Computed values

[HSE06 hybrid DFT] Hf5PtZn4 in P4/mmm, (101) surface, 6.5 Å film (remark: doubtful: it includes the strain energy of another functional's geometry): surface energy = 1.84 J/m²